compound & case & theory & remark & E$_{onset}$ (O K-edge, σ = 0.25 Mb) [eV] & normalized first moment of the O K-edge XAS spectrum over 528–548 eV [eV] & energy position of peak 1 of 4 in the O K-edge X-ray absorption near-edge structure [eV] & photon energy of O K-edge absorption peak 2 of 4 [eV] & O K-edge XAS peak energy E$_{peak}$ (3rd of 4) [eV] & E$_{peak}$ (O K-edge XAS, peak 4 of 4) [eV] \\
\hline
amorphous InGaZnO4 & O atom (neighbours Ga at 1.84 Å (which has 4 O), Zn at 1.91 Å (4 O), Zn at 2.24 Å (4 O), In at 2.27 Å (5 O)), defect-free, quenched sample 2, 1 eV broadening, energy scale calibrated to ZnO's measured peak & r2SCAN with half a core hole & such values missed their lab check; a learned potential made the glass & 532.28 & 538.73 & 534.3 & 536.1 & 538.5 & 544.0 \\